| Formula | Space group | System | Method | Result |
|---|---|---|---|---|
| YPd2Si2 | I4/mmm | - | r²SCAN | E_f -0.99 eV atom⁻¹ |
| GaB2N2P | I-4m2 | +3.6% biaxial strain in the (001) plane, other dimensions held | GGA-PBEsol | mean nearest-neighbour (NN) spacing 1.822 angstrom; shortest P–neighbor distance in the first coordination shell 1.944 angstrom; largest P–ligand distance in the first coordination shell 1.944 angstrom |